DFT results

With r²SCAN, we obtain for substitutional Rh on the Cu site (Rh_Cu) in 2H beta-CuCNS (25% Rh) a lattice constant a of 3.719 Å, a lattice constant c of 11.12 Å and a change in volume per atom of -1.809 %.
With WC, we obtain for the (101) face of Ag2Cu3 (P4/mmm, no. 123) (8.3 Å film) (remark: doubtful) a density of states within about 0.2 eV of the Fermi level of 0.327 states/eV per atom.
Calculations on Fe6BSi2 (P-62m, no. 189) with PBEsol yield a formation energy of -0.41 eV per atom.
With LDA, we obtain for Ca4La2As3O2 (I4/mmm, no. 139) a density of states within about 0.4 eV of the Fermi level of 0.239 states/eV per atom.